Calculated properties

## MgZnO2 [P3m1]
perturbation theory (r²SCAN) results
electronic permittivity, as AMSET was given it: 3.4

## MgGaF5 [C2221]
r²SCAN0 results
computed least direct gap: 10.03 eV
density: 4.16 g/cm³
energy above competing phases: 21 meV/atom

## Mg2IrCu3 [R-3m], (11-23) slab
r²SCAN results
work function: 4.2 eV

## B20 RuGe
Boltzmann equation in r²SCAN+rVV10 results
share of the lattice thermal conductivity that is tunnelling between modes in r2SCAN with dispersion forces at 300 K: 1.70 %
ratio of the best direction's lattice thermal conductivity to the worst's at 300 K by the Boltzmann equation in r2SCAN: 1.00
lattice thermal conductivity in its worst direction at 300 K by the Boltzmann equation in r2SCAN: 9.19 W/(m K)
mean width of the phonons, as a share of their frequency, in r2SCAN with dispersion forces at 300 K: 0.7 %
mean lattice thermal conductivity at 300 K by the Boltzmann equation in r2SCAN: 9.19 W/(m K)

## zinc blende GaBi, start: HSE06
G0W0@HSE06 with spin-orbit coupling results
margin of the class by G0W0: 1.85 eV
inversion energy by G0W0 (negative if inverted): -1.85 eV

## CsBiMnCl6 [P312]
r²SCAN+U+rVV10 results
energy of formation: -1.6 eV per atom

## PtS2 [P-3m1]
HSE06+D3 results
computed least direct gap: 1.42 eV
computed band gap with spin-orbit coupling: 0.78 eV
density: 8.42 g/cm³
energy above competing phases: -47 meV/atom
experiment: band gap = 0.95 eV, density = 7.66 g/cm³ (hexagonal, powder)

## CePdIn4 [Cmcm], (010) slab
r²SCAN results
surface energy: 0.9 J/m²